ordered Mg0.5Zn0.5O (Pmc2_1), Cr dopant on a Zn site, ordered alloy, elemental reference states for all atomic chemical potentials / r²SCAN with HSE06 band edges (remark: an unsure finite-size correction; not checked against measurements) / E_form (E_F at midgap) -0.85 eV / favored charge state for the Fermi level at the gap center 2 e
zircon-type ZrSiO4, Ce dopant on a Zr site, Δμ_i = 0 for all elements, relative to the elemental phases / r²SCAN with HSE06 band edges (remark: not checked against measurements) / E_form (E_F at midgap) 0.92 eV / favored charge state for the Fermi level at the gap center 0.00 e
clausthalite (lead selenide), Sb dopant on a Pb site, Δμ_i = 0 for all elements, relative to the elemental phases / rev-vdW-DF2 with HSE06 band edges (remark: not checked against measurements) / E_form (E_F at midgap) 0.89 eV / favored charge state for the Fermi level at the gap center 1 e
zinc-blende BP (F-43m), Au on B's site, with the pure elements as reservoirs / rev-vdW-DF2 with HSE06 band edges (remark: not converged with the cell's size; not checked against measurements) / E_form (E_F at midgap) 4.96 eV / favored charge state for the Fermi level at the gap center 0.00 e